With r²SCAN (on a learned potential's structures, which DFT didn't relax again where its forces were small, with any size correction from that potential's own relaxations), we obtain for SrPt3O6 [Cmmm] (ion: O, by: vacancy, charge: 0, directions: 1) a migration barrier for O by vacancies in a neutral cell along the easiest path of 2.51 eV.